DFT results

## Cd8TeS7 (F-43m)
r2SCAN with the gap of HSE06, with independent particles results
largest principal refractive index at 1550 nm: 2.38

## ZnCdTe$_2$ (I$\bar{4}$2d)
r2SCAN with the gap of HSE06, with independent particles results
largest principal refractive index at 1550 nm: 2.75

## AlSiTe (R$\bar{3}$m)
r2SCAN with the gap of HSE06, with independent particles results
largest principal refractive index at 1550 nm: 2.94

## InZn$_2$AgS$_4$ (I$\bar{4}$2m)
r2SCAN with the gap of HSE06, with independent particles results
largest principal refractive index at 1550 nm: 2.41